DFT results

Compound; Space group; Case; Method; Density of states within about 0.4 eV of the Fermi energy [states/eV per atom]; Spin polarisation near the Fermi level [%]; Total magnetic moment per cell [μ_B]; Maximum site-projected spin moment [μ_B]
Nb2WAlC2; P63mc; Fe substituting for Al, 1 in 8; HSE06; 0.274; -2.10; 3.088; 3.249